* quartz (silicon(IV) oxide) (P3₂21), defect pair of a native oxygen interstitial and a tin-for-silicon substitution, charge +1, spin 1/2, about C1 symmetry, nucleus: O with 1 O at 1.32 Å and 1 Sn at 2.20 Å, part of the defect and with the most spin: HSE Fermi contact hyperfine coupling a_iso of ¹⁷O -47.8 MHz, uniaxial hyperfine constant b of the oxygen-17 nucleus (A∥ = a + 2b) -101 MHz, ¹⁷O quadrupole coupling constant 15.0 MHz, quadrupolar asymmetry parameter η_Q 0.84, spin-up minus spin-down electron count in the atom's Voronoi cell 0.578 electrons, local s-channel spin population (PAW-sphere projection) 0.010 electrons